Computed values

[r²SCAN] near-interface Zn vacancy with 2 added H in an amorphous HfO2/amorphous InGaZn4O7 stack, 2.2 Å into the amorphous InGaZn4O7 from interface 1 (remark: one site in one model; includes a wider rearrangement of the stack; binding against interstitial H probably comes from the glass's unlike sites, not an attraction; not checked against measurements): H binding energy, positive when bound, referenced to 2 separate H_i 5.8 Å into a-InGaZn4O7, EF at mid-gap of a-InGaZn4O7 = 1.69 eV